First-principles data

CTe2 (P63/mmc); MS-PBEl (remark: doubtful: it includes the strain energy of another functional's geometry); relative energy vs. the Ibam polymorph: 251.0 meV/atom